First-principles data

formula	case	theory	remark	enthalpy relative to the separated reactants at 298 K [kJ mol⁻¹]
product complex of the gas-phase silylation Sc(Me-amd)Cp2 + Si2H6 → Sc(SiH3)Cp2 + SiH3N(C(CH3)(NCH3))(CH3)	singlet; Me-amd: N,N'-dimethylacetamidinate	PW6B95-D3(BJ)//ωB97X-D3(BJ)	not checked against measurements	39.5